DFT results

With rev-vdW-DF2, we obtain for a two-dimensional crystal of indium sulfide (InS) (P-6m2, #187) (3L) an E_vac − E_VBM of 6.13 eV.
With MACE-MPA-0 (machine-learned potential), we obtain for YScO3 (R3c) a volume per atom of 13.2 Å³/atom.
Calculations on the (101) surface of CuO (P42/mmc) (10.1 Å film) with r2SCAN meta-GGA yield an average distance from each atom to its closest neighbor of 1.878 Å, a film thickness t from the outermost nuclear positions of 8.557 Å and a min. internuclear distance of 1.831 Å.
With DFT-LDA, we obtain for YTeF(100) (P4/nmm, #129) (10.1 Å thick layer) (remark: doubtful: it includes the strain energy of another functional's geometry) a surface energy per unit area of 1.04 J/m².
Calculations on rutile VO2(100) (P4_2/mnm, #136) (9.2 Å thick layer) with GGA-PBEsol yield a magnetic moment of 0.33 μB/atom.
Calculations on the (0001) surface plane of Cu3Sn intermetallic (P6_3/mmc, #194) (8.6 Å thick layer) with GGA-PBE yield a surface energy per unit area of 0.88 J/m².
With vdW-DF-C09, we obtain for a two-dimensional crystal of NiSb2Te4 (R-3m, #166) (2L) a calculated E_g of 0.00 eV.
With PBE+D3(BJ), we obtain for Mo4SSe7 (P3m1, #156) a calculated max. energy gap near E_F of 0.567 eV and a calculated gap between the highest occupied and lowest unoccupied levels of 0.567 eV.
With PET-OMAD-S+D3(BJ) (machine-learned potential), we obtain for cadmium indium gallium selenide (CdInGaSe4) (I-4, #82) an elastic stiffness c44 of 27.76 GPa, a highest Gamma-point phonon wavenumber of the calculated cell of 256.6 1/cm, a ν_H of 0.296, a longitudinal wave speed c_L in a polycrystal of 3.414 km/s, a shear sound speed (polycrystalline) of 1.837 km/s and a Debye temperature from elastic constants of 208.6 K.
With r2SCAN meta-GGA, we obtain for Cd_Fe in LiNbO3-type InFeO3 (x_Cd = 12.5%) (remark: not the ground state) an a of 5.331 Å, a lattice parameter c of 14.22 Å, a mean dopant–neighbour distance over the 6 closest atoms of 2.274 Å and a relative change in volume per atom of 1.627 %.
With MACE-MPA-0 (machine-learned potential), we obtain for the (100) surface plane of potassium cadmium antimonide (KCdSb) (P4/nmm, #129) (9.6 Å thick layer) a surface energy per unit area of 0.37 J/m².
With GGA-PBEsol, we obtain for CaF2-type CoSi2 a density of states within about 0.4 eV of the Fermi energy of 0.343 states/eV per atom.
With GGA-PBE, we obtain for Zr_Ni^{0} (next to 1 Hf, 4 Sn and 3 Zr) in HfZrNi2Sn2 intermetallic (R3m, #160) (24-atom simulation cell) (remark: doubtful: the moment doesn't fit the electron count, so bands are partly filled on this k-mesh) a total spin magnetic moment of the cell of 0.667 μ_B and a max. atomic spin moment m_s of 0.336 μ_B.
With HSE06 hybrid DFT, we obtain for Te_Se^{0} in a sheet of Bi2Te2Se (in-plane strain ε_xx = ε_yy = -1%, 35 atoms per cell) a calculated max. energy gap near E_F of 1.498 eV and a calculated gap between the highest occupied and lowest unoccupied levels of 1.498 eV.
Calculations on V_Ba^{0} in BaMg2Bi2 intermetallic (P-3m1, #164) (+1.5% biaxial (0001) strain, 30-atom supercell, elemental reference states) with SevenNet-l3i5 (machine-learned potential) yield a defect formation energy of 2.55 eV.
Calculations on As_Se (site 2 of 3) in a sheet of Sn3S2Se3Te (1 in every 9 substituted) with PBE+D3 yield a work function φ of 5.64 eV.
Calculations on MoGeSi(100) (I4mm, #107) (6.6 Å thick layer) with DFT-LDA yield a calculated E_g of 0.00 eV.
With GGA-PBE, we obtain for the (11-20) surface of TaW2N3 (P-6m2) (5.8 Å film) an average distance from each atom to its closest neighbor of 2.097 Å, a film thickness t from the outermost nuclear positions of 4.219 Å and a min. internuclear distance of 2.047 Å.
With GGA-PBE, we obtain for Co2PAs (Pmn2_1, #31) (remark: doubtful: it includes the strain energy of another functional's geometry) an E_f of -0.37 eV atom⁻¹.
Calculations on Mo4Te3S5 (Cm, #8) with r2SCAN meta-GGA (remark: doubtful: it includes the strain energy of another functional's geometry) yield an E_f of -0.71 eV atom⁻¹.
Calculations on barium copper indium hydride (BaCuInH6) (F-43m, #216) with GGA-PBEsol yield a density of states within about 0.2 eV of the Fermi energy of 0.126 states/eV per atom.
With MACE-MPA-0+D3(BJ) (machine-learned potential), we obtain for a neutral Li interstitial in 2H-MoSe2 (P63/mmc) (24-atom cell, Mo-rich) a defect formation energy of -1.33 eV.
Calculations on LaYI6 (R3) with PBE+D3(BJ) (remark: doubtful) yield an electron effective mass of 2.29 m₀.
Calculations on Zn substituting for Li in LiInO2 (I41/amd) (12.5% Zn) with GGA-PBE yield an a of 4.413 Å, a lattice parameter c of 9.550 Å, a mean dopant–neighbour distance over the 4 closest atoms of 2.159 Å and a relative change in volume per atom of 2.073 %.